| compound | case | functional | remark | result |
|---|---|---|---|---|
| parallel bilayer of PtS2 midway between AbC AbC and AbC BcA stacking | sites lettered from the bottom, anions in capitals | HSE06-D3(BJ) on r2SCAN+rVV10 geometries | not checked against measurements; sensitive to the layer spacing, which this method didn't relax | interlayer sliding energy measured from the AbC AbC registry 71.40 meV per unit cell |
| a parallel bilayer of SnS2 on ZrS2 with its upper layer shifted 7/12 of the cell's long diagonal from AbC CaB stacking | sites lettered from the bottom, anions in capitals, strained to a common lattice, AbC AbC is at 1/3 | r2SCAN+rVV10 | not checked against measurements | interlayer sliding energy measured from the AbC AbC registry 18.55 meV per unit cell; spacing of the atomic planes bounding the van der Waals gap 3.151 angstrom; ΔV (top vacuum − bottom vacuum) -17.9 mV |
| a parallel bilayer of HfS2 on ZrS2 in AbC CaB stacking | sites lettered from the bottom, anions in capitals, strained to a common lattice | optB86b-vdW | not checked against measurements; sensitive to the choice of valence shells | interlayer sliding energy measured from the AbC AbC registry 75.34 meV per unit cell; spacing of the atomic planes bounding the van der Waals gap 3.474 angstrom |
| parallel bilayer of PtS2 on HfS2 in AbC CaB stacking | sites lettered from the bottom, anions in capitals, strained to a common lattice | rev-vdW-DF2 | not checked against measurements; sensitive to the choice of valence shells | interlayer sliding energy measured from the AbC AbC registry 92.58 meV per unit cell; spacing of the atomic planes bounding the van der Waals gap 3.541 angstrom |